Calculated properties

Within r²SCAN on r²SCAN+rVV10 geometries, hexagonal 2H-MoSe₂ (P63/mmc) with Se sites 1% occupied by F (3.2×10²⁰ dopants/cm³) (no SOC, bulk layered, periodic neutral dopants at the undoped r2SCAN+rVV10 lattice constants, m site) (remark: not checked against measurements; another form is close in energy, and other methods may prefer it; other states lie between the host-like edges) is found to have a theoretical doping-induced band gap change between the host-like band edges of 0.003 eV. Within DFT (r2SCAN), the P6₃mc phase of ZnO with 1.39% of its zinc atoms replaced by manganese (5.9×10²⁰ cm⁻³) (periodically repeated neutral dopants, lattice constants fixed at the undoped r2SCAN values, no SOC) (remark: not checked against measurements; other states lie between the host-like edges) is found to have a theoretical doping-induced band gap change between the host-like band edges of 0.047 eV. Within TASK on r²SCAN geometries, BAs (F-43m) with Te on 6.25% of the As sites (2.3×10²¹ cm⁻³) (periodic array of neutral dopants, at the undoped r2SCAN lattice, no spin-orbit coupling) (remark: the same calculation in HSE06 missed its lab check) is found to have a theoretical doping-induced band gap change between the host-like band edges of -0.089 eV. Within LAK on r²SCAN geometries, bulk InP (F-43m) in which Ga substitutes for 6.25% of the In (N_Ga = 1.2×10²¹ cm⁻³) (ordered neutral dopants, r2SCAN+rVV10 lattice parameters of the pristine host, spin-orbit coupling neglected) (remark: the same calculation in HSE06 missed its lab check) is found to have a theoretical doping-induced band gap change between the host-like band edges of -0.047 eV. Zn₂SnO₄ (P₄₁₂₂) with Al replacing 6.25% of the Zn atoms, i.e. 1.5×10²¹ Al atoms per cm³ (periodically repeated neutral dopants, site with 6 O neighbors and point symmetry 2, r2SCAN lattice constants of the pristine host, no SOC) was studied in TASK on r²SCAN geometries (remark: the same calculation in HSE06 missed its lab check), where its theoretical doping-induced band gap change between the host-like band edges equals -0.033 eV. Within HSE06 on r²SCAN geometries, Ge (Fd-3m) with Cd on 1.56% of the Ge sites (6.8×10²⁰ cm⁻³) (periodic array of neutral dopants, at the undoped r2SCAN lattice, no spin-orbit coupling, conduction band edge taken at L) (remark: this method missed its lab check; the band edge that is followed isn't the host's outermost in this method) is found to have a theoretical doping-induced band gap change between the host-like band edges of -0.256 eV. Within HSE06 on r²SCAN geometries, 3C-SiC (F-43m) with Mn on 3.12% of the C sites (1.5×10²¹ cm⁻³) (periodic array of neutral dopants, at the undoped r2SCAN lattice, site symmetry m, no spin-orbit coupling) (remark: not checked against measurements; another form is close in energy, and other methods may prefer it; other states lie between the host-like edges) is found to have a theoretical doping-induced band gap change between the host-like band edges of 0.432 eV and a theoretical lowest unoccupied minus highest occupied band energy in the doped supercell over the k-point set of 0.589 eV. Within LAK on r²SCAN+rVV10 geometries, 2H-MoTe₂ (P63/mmc) containing 1.6×10²¹ cm⁻³ substitutional Se_Te defects (6.25% of Te sites) (bulk layered compound, periodic impurities in the neutral charge state, lattice vectors from r2SCAN+rVV10 before doping, SOC off) (remark: the same calculation in HSE06 missed its lab check) is found to have a theoretical doping-induced band gap change between the host-like band edges of -0.015 eV. GaN (P63mc) with Al on 1.39% of the Ga sites (6.1×10²⁰ cm⁻³) (periodic array of neutral dopants, at the undoped r2SCAN lattice, no spin-orbit coupling) was studied in LAK on r²SCAN geometries (remark: the same calculation in HSE06 missed its lab check), where its theoretical doping-induced band gap change between the host-like band edges equals 0.024 eV. Si-substituted GaSb (F-43m, 1.56% Si occupancy on the Ga site, 2.7×10²⁰ cm⁻³) (ordered neutral dopants, r2SCAN+rVV10 lattice parameters of the pristine host, spin-orbit coupling neglected) was studied in TASK on r²SCAN geometries (remark: the same calculation in HSE06 missed its lab check), where its theoretical doping-induced band gap change between the host-like band edges equals -0.070 eV. hexagonal 2H-MoSe₂ (P63/mmc) with Se sites 2.08% occupied by Te (6.7×10²⁰ dopants/cm³) (bulk layered compound, periodic impurities in the neutral charge state, lattice vectors from r2SCAN+rVV10 before doping, SOC off) was studied in LAK on r²SCAN+rVV10 geometries (remark: the same calculation in HSE06 missed its lab check), where its theoretical doping-induced band gap change between the host-like band edges equals -0.017 eV. Within TASK on r²SCAN+rVV10 geometries, γ-InSe in space group R3m with As on 2% of its Se sites, N(As) = 3.4×10²⁰ cm⁻³ (bulk layered, fixed cell of the undoped crystal (r2SCAN+rVV10), periodic neutral dopants, lower-half site (along z) with 3 In nearest neighbors, 3m site, SOC excluded) (remark: the same calculation in HSE06 missed its lab check; another form is close in energy, and other methods may prefer it) is found to have a theoretical doping-induced band gap change between the host-like band edges of -0.070 eV. 2H-WS2 (P63/mmc) with V on 3.12% of the W sites (5.7×10²⁰ cm⁻³) (bulk layered crystal, periodic array of neutral dopants, at the undoped r2SCAN+rVV10 lattice, no spin-orbit coupling) was studied in HSE06 on r²SCAN+rVV10 geometries (remark: this method missed its lab check), where its theoretical doping-induced band gap change between the host-like band edges equals -0.094 eV. Within HSE06 on r²SCAN geometries, bulk AlAs (F-43m) in which C substitutes for 6.25% of the As (N_C = 1.4×10²¹ cm⁻³) (periodically repeated neutral dopants, lattice constants fixed at the undoped r2SCAN values, no SOC) (remark: this method missed its lab check) is found to have a theoretical doping-induced band gap change between the host-like band edges of -0.129 eV. Within DFT (r2SCAN), the P6₃mc phase of ZnO with 1.39% of its zinc atoms replaced by calcium (5.9×10²⁰ cm⁻³) (periodically repeated neutral dopants, lattice constants fixed at the undoped r2SCAN values, no SOC) (remark: the same calculation in HSE06 missed its lab check) is found to have a theoretical doping-induced band gap change between the host-like band edges of 0.044 eV. Within TASK on r²SCAN geometries, the P-4m2 phase of InAlP₂ with germanium substituted for 3.12% of its aluminum atoms (3.4×10²⁰ dopants per cm³) (ordered alloy, neutral dopants in a periodic supercell, undoped r2SCAN lattice parameters, without SOC) (remark: not checked against measurements; other states lie between the host-like edges; the band edge that is followed isn't the host's outermost in this method) is found to have a theoretical doping-induced band gap change between the host-like band edges of -0.004 eV. bulk ZnTe (F-43m) in which Na substitutes for 6.25% of the Zn (N_Na = 1.1×10²¹ cm⁻³) (ordered neutral dopants, r2SCAN+rVV10 lattice parameters of the pristine host, spin-orbit coupling neglected) was studied in HSE06 on r²SCAN geometries (remark: this method missed its lab check), where its theoretical doping-induced band gap change between the host-like band edges equals 0.028 eV. Within HSE06 on r²SCAN geometries, β-Ga₂O₃:V (C2/m) with [V] = 3.2×10²¹ cm⁻³ (8.33% of the Ga sites) (periodic supercell, dopant charge state q = 0, site next to 6 O, undoped r2SCAN cell parameters, SOC not included) (remark: not checked against measurements; other states lie between the host-like edges) is found to have a theoretical doping-induced band gap change between the host-like band edges of 0.248 eV and a theoretical lowest unoccupied minus highest occupied band energy in the doped supercell over the k-point set of 2.664 eV. hexagonal 2H-MoTe₂ (P63/mmc) with Te sites 2.08% occupied by O (5.4×10²⁰ dopants/cm³) (bulk layered compound, periodic impurities in the neutral charge state, lattice vectors from r2SCAN+rVV10 before doping, SOC off) was studied in r²SCAN on r²SCAN+rVV10 geometries (remark: the same calculation in HSE06 missed its lab check), where its theoretical doping-induced band gap change between the host-like band edges equals -0.051 eV. Within TASK on r²SCAN geometries, In₂O₃ in the Ia-3 structure with 1.56% substitution of In by Si (4.8×10²⁰ cm⁻³) (periodically repeated neutral dopants, site with 6 O neighbors and point symmetry -3, r2SCAN lattice constants of the pristine host, no SOC) (remark: the same calculation in HSE06 missed its lab check; another form is close in energy, and other methods may prefer it) is found to have a theoretical doping-induced band gap change between the host-like band edges of -0.064 eV. Within TASK on r²SCAN geometries, InAlP₂(P-4m2):Si_P 6.25%, 1.4×10²¹ cm⁻³ (ordered alloy, neutral dopants in a periodic supercell, undoped r2SCAN lattice parameters, without SOC) (remark: the same calculation in HSE06 missed its lab check; the band edge that is followed isn't the host's outermost in this method) is found to have a theoretical doping-induced band gap change between the host-like band edges of -0.270 eV. Within DFT (r2SCAN), Se-substituted InSb (F-43m, 6.25% Se occupancy on the Sb site, 9.0×10²⁰ cm⁻³) (ordered neutral dopants, r2SCAN+rVV10 lattice parameters of the pristine host, spin-orbit coupling neglected) (remark: the same calculation in HSE06 missed its lab check; the doped cell's gap is inverted) is found to have a theoretical doping-induced band gap change between the host-like band edges of -0.157 eV. Within HSE06 on r²SCAN geometries, hexagonal GaN (P63mc) with Bi substituting for 6.25% of the N atoms (2.7×10²¹ cm⁻³) (periodically repeated neutral dopants, lattice constants fixed at the undoped r2SCAN values, no SOC) (remark: this method missed its lab check; other states lie between the host-like edges) is found to have a theoretical doping-induced band gap change between the host-like band edges of 0.060 eV. Within DFT (r2SCAN), H-doped MgZnO₂ (Pmc2₁) with 1.56% of the O sites replaced by H (6.6×10²⁰ cm⁻³) (ordered alloy, periodic array of neutral dopants, site beside 2 Mg and 2 Zn, at the undoped r2SCAN lattice, site symmetry m, no spin-orbit coupling) (remark: the same calculation in HSE06 missed its lab check; another form is close in energy, and other methods may prefer it) is found to have a theoretical doping-induced band gap change between the host-like band edges of 0.098 eV.